compound & system & functional & net spin moment [μ_B/atom] \\
\hline
fcc Co & (110) facet, t_film = 20.0 Å & PBE & 1.68 \\